Simulation summary

When the complex formed by an Y atom occupying an Al lattice site and an Y atom occupying an Al lattice site in aluminum nitride AlN (charge -1, spin 1/2, about Cs symmetry, nucleus: Al with 4 N at 1.82 to 1.91 Å, 3.13 Å from the atom with the most spin, mean of 2 alike) is calculated with r2SCAN on HSE06 geometries, the quadrupole coupling eQVzz/h of ²⁷Al is 4.61 MHz and the net spin on the atom (in its Voronoi cell) is 0.007 electrons.